Simulation summary

Ga2InN6Sc3 (C2)
functional: PET-OMat-S+D3(BJ) (machine-learned potential)
shear modulus (Hill average): 111.7 GPa
Young's modulus (Hill average): 283.3 GPa
highest zone-centre vibration of the computed cell: 644.6 cm⁻¹
energy of mixing from ScInN2 and ScGaN2 in the C2 structure: 14.13 meV/atom
Poisson's ratio (Hill average): 0.268
longitudinal speed of sound in a polycrystal: 7.694 km/s